Computed values

Calculations on Al1 Hf1 Ta1 (P6₃/mmc, #194) (fixed TiTaAl cell) with PBEsol yield an elastic constant C33 of 450.6 GPa, an elastic constant C44 of 81.69 GPa, a Poisson's ratio (Hill average) of 0.296, a longitudinal speed of sound in a polycrystal of 5.184 km/s, a transverse speed of sound in a polycrystal of 2.789 km/s and an elastic Debye temperature of 366.1 K.